Computed values

- strontium manganese nitride (Sr5Mn2N6) (space group C2/c, monoclinic): r2SCAN shifted to the HSE06 gap refractive index at long wavelengths 2.58, electronic permittivity 6.68, refractive index at 589 nm 2.93, birefringence at long wavelengths 0.118, birefringence at 589 nm 0.193, onset of direct absorption at 1 per μm 1.61 eV
- intermetallic NbFeRuAl (space group F-43m, cubic): r2SCAN shifted to the HSE06 gap refractive index at long wavelengths 5.17, electronic permittivity 26.7, refractive index at 589 nm 5.69, onset of direct absorption at 1 per μm 0.79 eV, calculated onset above band gap 0.02 eV, onset of direct absorption at 10 per μm 1.34 eV
- cesium cobalt vanadium sulfide (Cs2CoVS4) (space group Fddd, orthorhombic): r2SCAN+rVV10 shifted to the HSE06 gap refractive index at long wavelengths 2.30, electronic permittivity 5.31, refractive index at 589 nm 2.31, birefringence at long wavelengths 0.575, birefringence at 589 nm 0.505, onset of direct absorption at 1 per μm 1.66 eV
- C6H10N8O8Zn3 (space group P2_1/c, monoclinic): r2SCAN+rVV10 shifted to the HSE06 gap refractive index at long wavelengths 1.64, electronic permittivity 2.68, refractive index at 589 nm 1.65, birefringence at long wavelengths 0.209, birefringence at 589 nm 0.219, Abbe number 54
- C7H5Br2NS (space group P2_1/c, monoclinic): r2SCAN+rVV10 shifted to the HSE06 gap refractive index at long wavelengths 1.90, electronic permittivity 3.60, refractive index at 589 nm 1.97, birefringence at long wavelengths 0.299, birefringence at 589 nm 0.365, Abbe number 17
- strontium nickel palladium oxide (Sr2NiPdO5) (space group Cmc2_1, orthorhombic): r2SCAN+U shifted to the HSE06 gap refractive index at long wavelengths 2.36, electronic permittivity 5.58, refractive index at 589 nm 2.62, birefringence at long wavelengths 0.253, birefringence at 589 nm 0.331, onset of direct absorption at 1 per μm 1.92 eV
- KPbSCl (space group R3m, rhombohedral): r2SCAN shifted to the HSE06 gap with spin–orbit coupling refractive index at long wavelengths 2.22, electronic permittivity 4.93, refractive index at 589 nm 2.37, birefringence at long wavelengths 0.159, birefringence at 589 nm 0.224, Abbe number 8.6
- Na8OI3Br3 (space group R-3m, rhombohedral): r2SCAN+rVV10 shifted to the HSE06 gap refractive index at long wavelengths 1.68, electronic permittivity 2.81, refractive index at 589 nm 1.71, birefringence at long wavelengths 0.010, birefringence at 589 nm 0.011, Abbe number 29
- C17H8Br2O3 (space group C2/c, monoclinic): r2SCAN+rVV10 shifted to the HSE06 gap refractive index at long wavelengths 1.97, electronic permittivity 3.89, refractive index at 589 nm 2.12, birefringence at long wavelengths 0.680, birefringence at 589 nm 0.911, Abbe number 6.7
- C9H8CuN4O3 (space group P-1, triclinic): r2SCAN+rVV10 shifted to the HSE06 gap refractive index at long wavelengths 1.74, electronic permittivity 3.04, refractive index at 589 nm 1.78, birefringence at long wavelengths 0.467, birefringence at 589 nm 0.509, Abbe number 24
- Sn5S2Br6 (space group C2/m): r2SCAN+rVV10 shifted to the HSE06 gap refractive index at long wavelengths 2.61, electronic permittivity 6.80, refractive index at 589 nm 2.88, birefringence at long wavelengths 0.114, birefringence at 589 nm 0.162, onset of direct absorption at 1 per μm 2.50 eV
- bismuth chromium oxide (Bi6Cr2O15) (space group Ccc2, orthorhombic): r2SCAN shifted to the HSE06 gap refractive index at long wavelengths 2.22, electronic permittivity 4.95, refractive index at 589 nm 2.32, birefringence at long wavelengths 0.052, birefringence at 589 nm 0.068, Abbe number 16
- LiSiS2 (space group P2/m): r2SCAN shifted to the HSE06 gap refractive index at long wavelengths 2.27, electronic permittivity 5.15, refractive index at 589 nm 2.36, birefringence at long wavelengths 0.217, birefringence at 589 nm 0.239, Abbe number 19
- Cd4SiSe6 (space group Cc, monoclinic): r2SCAN+rVV10 shifted to the HSE06 gap refractive index at long wavelengths 2.54, electronic permittivity 6.46, refractive index at 589 nm 2.83, birefringence at long wavelengths 0.027, birefringence at 589 nm 0.050, onset of direct absorption at 1 per μm 2.00 eV
- Fr2SiS3 (space group C2/m, monoclinic): r2SCAN+rVV10 shifted to the HSE06 gap refractive index at long wavelengths 1.94, electronic permittivity 3.75, refractive index at 589 nm 1.99, birefringence at long wavelengths 0.087, birefringence at 589 nm 0.102, Abbe number 25
- ordered Ba0.5Sr0.5Hf0.5Zr0.5O3 (space group P2_1, monoclinic): r2SCAN shifted to the HSE06 gap refractive index at long wavelengths 2.00, electronic permittivity 4.00, refractive index at 589 nm 2.04, birefringence at long wavelengths 0.011, birefringence at 589 nm 0.012, Abbe number 40